{"formula": "SiGe", "sg": "P-3m1", "xc": "PBEsol", "remark": "doubtful: the gap is so narrow that the bands may be crossed or inverted", "computed direct band gap [eV]": 0.053}
{"formula": "magnesium cyanamide", "sg": "R-3m", "xc": "HSE06@PBE", "computed direct band gap [eV]": 5.869}
{"formula": "ScAlN2", "sg": "P3m1", "case": "on the lattice of ScGaN2", "xc": "HSE06", "computed direct band gap [eV]": 4.406}
{"formula": "MgZnSSe", "sg": "P3m1", "xc": "PBEsol", "computed direct band gap [eV]": 1.629}